Calculated properties

- Cu4RhMg5 (P4/mmm), Al-on-Mg substitution (AlMg) (site 2 of 3), 1 out of 20: HSE06 electronic DOS in a window of about ±0.4 eV centered on the Fermi energy 0.263 states/eV per atom
- Ni4Ta5P4 (P-1): HSE06 electronic DOS in a window of about ±0.4 eV centered on the Fermi energy 0.253 states/eV per atom